Calculated properties

[rev-vdW-DF2] CH₃O(ads) on Rh(211) at a preadsorbed hfac coverage of 1.7 nm⁻², 1.78 nm² cell, hfac: hexafluoroacetylacetonate (remark: the layer has a lower arrangement that the search missed; the search may have missed a lower arrangement of the layer): shortest bond from adsorbate O to surface Rh = 2.04 Å, C-H bond length within the adsorbate = 1.10 Å, C-O bond length within the adsorbate = 1.44 Å